[r²SCAN+rVV10] wurtzite GaN with As on 8.33% of the anion sites, stress-free, Ga48N44As4 cell (remark: not checked against measurements): square of the thickness-mode electromechanical coupling factor k_t = 1.5 %
[HSE06] Zn/Si co-substituted wurtzite Al0.75Sc0.25N with cation-site fractions of 8.33% Zn and 8.33% Si, zero external stress, random alloy modelled by one Al28Sc12Si4Zn4N48 SQS (remark: the same calculation in r2SCAN+rVV10 missed its lab check): square of the thickness-mode electromechanical coupling factor k_t = 13.9 %
[r2SCAN] w-AlN:Lu with Lu at 8.33% of cation sites, zero external stress, random alloy modelled by one Al44Lu4N48 SQS (remark: the same calculation in r2SCAN+rVV10 missed its lab check): square of the thickness-mode electromechanical coupling factor k_t = 8.6 %
[LDA] Zn/Zr co-substituted wurtzite AlN with cation-site fractions of 16.7% Zn and 16.7% Zr, (0001) film, in-plane biaxial strain -2%, a single quasi-random Al32Zn8Zr8N48 configuration (remark: the same calculation in r2SCAN+rVV10 missed its lab check): square of the thickness-mode electromechanical coupling factor k_t = 7.7 %
[PBEsol] Mg/Hf co-substituted wurtzite GaN with cation-site fractions of 4.17% Mg and 4.17% Hf, zero external stress, random alloy modelled by one Ga44Mg2Hf2N48 SQS (remark: not checked against measurements): square of the thickness-mode electromechanical coupling factor k_t = 2.2 %
[LDA] C/O co-substituted wurtzite-type AlN with anion fractions x_C = 4.17% and x_O = 4.17%, unstrained Al48C2N44O2 supercell (remark: the same calculation in r2SCAN+rVV10 missed its lab check): square of the thickness-mode electromechanical coupling factor k_t = 8.9 %
[r²SCAN+rVV10] In/Gd co-substituted wurtzite AlN with cation-site fractions of 4.17% In and 4.17% Gd, zero external stress, random alloy modelled by one Al44In2Gd2N48 SQS (remark: this method missed its lab check): square of the thickness-mode electromechanical coupling factor k_t = 7.0 %
[PBEsol] wurtzite Al0.67Sc0.33N with compensating vacancies on 2.08% of the cation sites and compensating vacancies on 2.08% of the N sites, stress-free, one quasi-random Al31Sc16N47 cell (remark: the same calculation in r2SCAN+rVV10 missed its lab check): square of the thickness-mode electromechanical coupling factor k_t = 28.0 %
[r2SCAN] wurtzite AlN with Be on 8.33% of the cation sites and Ge on 8.33% of the cation sites, stress-free, one quasi-random Al40Be4Ge4N48 cell (remark: the same calculation in r2SCAN+rVV10 missed its lab check): square of the thickness-mode electromechanical coupling factor k_t = 5.3 %
[PBEsol] Zn/Hf co-substituted wurtzite AlN with cation-site fractions of 16.7% Zn and 16.7% Hf, zero external stress, random alloy modelled by one Al32Zn8Hf8N48 SQS (remark: the same calculation in r2SCAN+rVV10 missed its lab check): square of the thickness-mode electromechanical coupling factor k_t = 14.1 %
[PBEsol] w-AlN:Gd with Gd at 41.7% of cation sites, zero external stress, random alloy modelled by one Al28Gd20N48 SQS (remark: the same calculation in r2SCAN+rVV10 missed its lab check): square of the thickness-mode electromechanical coupling factor k_t = 13.2 %
[r²SCAN+rVV10] w-ZnO:Mg with Mg at 66.7% of cation sites, (0001) film, in-plane biaxial strain -2%, a single quasi-random Mg32Zn16O48 configuration (remark: not checked against measurements): square of the thickness-mode electromechanical coupling factor k_t = 11.3 %
[LDA] hafnium-doped wurtzite ZnO (2.08% of the cation sites) with 2.08% compensating cation vacancies, zero external stress, random alloy modelled by one Zn46HfO48 SQS (remark: not checked against measurements): square of the thickness-mode electromechanical coupling factor k_t = 10.5 %
[LDA] Ca/Zr co-substituted wurtzite AlN with cation-site fractions of 8.33% Ca and 8.33% Zr, (0001) film, in-plane biaxial strain 0%, a single quasi-random Al40Ca4Zr4N48 configuration (remark: the same calculation in r2SCAN+rVV10 missed its lab check): square of the thickness-mode electromechanical coupling factor k_t = 11.5 %
[LDA] wz-GaN with O impurities on 12.5% of anion lattice sites, compensated by vacancies on 4.17% of cation lattice sites, unstrained Ga46N42O6 supercell (remark: not checked against measurements): square of the thickness-mode electromechanical coupling factor k_t = 1.9 %
[HSE06] lanthanum-doped wurtzite ZnO (8.33% of the cation sites) with 4.17% compensating cation vacancies, zero external stress, random alloy modelled by one Zn42La4O48 SQS (remark: not checked against measurements): square of the thickness-mode electromechanical coupling factor k_t = 6.2 %
[HSE06] Mg/Sn co-substituted wurtzite AlN with cation-site fractions of 8.33% Mg and 8.33% Sn, zero external stress, random alloy modelled by one Al40Mg4Sn4N48 SQS (remark: the same calculation in r2SCAN+rVV10 missed its lab check): square of the thickness-mode electromechanical coupling factor k_t = 8.4 %
[r²SCAN+rVV10] wurtzite Al0.67Sc0.33N with Ca on 8.33% of the cation sites and O on 8.33% of the anion sites, zero external stress, random alloy modelled by one Al28Sc16Ca4N44O4 SQS (remark: this method missed its lab check): square of the thickness-mode electromechanical coupling factor k_t = 20.1 %
[LDA] wurtzite AlN with Mg on 16.7% of the cation sites and Zr on 16.7% of the cation sites, (0001) film at +3% biaxial strain, one quasi-random Al32Mg8Zr8N48 cell (remark: the same calculation in r2SCAN+rVV10 missed its lab check): square of the thickness-mode electromechanical coupling factor k_t = 41.6 %
[r2SCAN] w-AlN:Nd with Nd at 25% of cation sites, zero external stress, random alloy modelled by one Al36Nd12N48 SQS (remark: the same calculation in r2SCAN+rVV10 missed its lab check): square of the thickness-mode electromechanical coupling factor k_t = 5.2 %
[HSE06] w-ZnO:Ca with Ca at 16.7% of cation sites, zero external stress, random alloy modelled by one Zn40Ca8O48 SQS (remark: not checked against measurements): square of the thickness-mode electromechanical coupling factor k_t = 13.1 %
[PBEsol] Ca/Ti co-substituted wurtzite GaN with cation-site fractions of 8.33% Ca and 8.33% Ti, zero external stress, random alloy modelled by one Ga40Ca4Ti4N48 SQS (remark: not checked against measurements): square of the thickness-mode electromechanical coupling factor k_t = 3.6 %
[r²SCAN+rVV10] hafnium-doped wurtzite Zn0.67Mg0.33O (2.08% of the cation sites) with 2.08% compensating cation vacancies, zero external stress, random alloy modelled by one Zn30Mg16HfO48 SQS (remark: not checked against measurements): square of the thickness-mode electromechanical coupling factor k_t = 24.2 %
[r²SCAN+rVV10] Mg/Ti co-substituted wurtzite Al0.67Sc0.33N with cation-site fractions of 2.08% Mg and 2.08% Ti, zero external stress, random alloy modelled by one Al30Sc16TiMgN48 SQS (remark: this method missed its lab check): square of the thickness-mode electromechanical coupling factor k_t = 22.9 %
[r2SCAN] w-GaN:Sc with Sc at 8.33% of cation sites, (0001) film, in-plane biaxial strain +1%, a single quasi-random Ga44Sc4N48 configuration (remark: not checked against measurements): square of the thickness-mode electromechanical coupling factor k_t = 3.5 %
[PBEsol] Sr/Hf co-substituted wurtzite AlN with cation-site fractions of 25% Sr and 25% Hf, zero external stress, random alloy modelled by one Al24Sr12Hf12N48 SQS (remark: the same calculation in r2SCAN+rVV10 missed its lab check): square of the thickness-mode electromechanical coupling factor k_t = 12.9 %
[LDA] wurtzite Al0.83Sc0.17N with O on 6.25% of the anion sites and compensating vacancies on 2.08% of the cation sites, stress-free, one quasi-random Al39Sc8N45O3 cell (remark: the same calculation in r2SCAN+rVV10 missed its lab check): square of the thickness-mode electromechanical coupling factor k_t = 17.0 %
[PBEsol] w-GaN:Lu with Lu at 33.3% of cation sites, (0001) film, in-plane biaxial strain +1%, a single quasi-random Ga32Lu16N48 configuration (remark: not checked against measurements): square of the thickness-mode electromechanical coupling factor k_t = 14.1 %
[PBEsol] wurtzite Ga0.75Sc0.25N with Lu on 2.08% of the cation sites, stress-free, one quasi-random Ga35Sc12LuN48 cell (remark: not checked against measurements): square of the thickness-mode electromechanical coupling factor k_t = 7.5 %
[HSE06] wurtzite GaN with Zn on 12.5% of the cation sites and W on 4.17% of the cation sites, stress-free, one quasi-random Ga40Zn6W2N48 cell (remark: not checked against measurements): square of the thickness-mode electromechanical coupling factor k_t = 1.3 %
[LDA] Ca/Ti co-substituted wurtzite AlN with cation-site fractions of 16.7% Ca and 16.7% Ti, (0001) film, in-plane biaxial strain 0%, a single quasi-random Al32Ca8Ti8N48 configuration (remark: the same calculation in r2SCAN+rVV10 missed its lab check): square of the thickness-mode electromechanical coupling factor k_t = 10.2 %
[r²SCAN+rVV10] w-AlN:B with B at 8.33% of cation sites, zero external stress, random alloy modelled by one Al44B4N48 SQS (remark: this method missed its lab check): square of the thickness-mode electromechanical coupling factor k_t = 5.4 %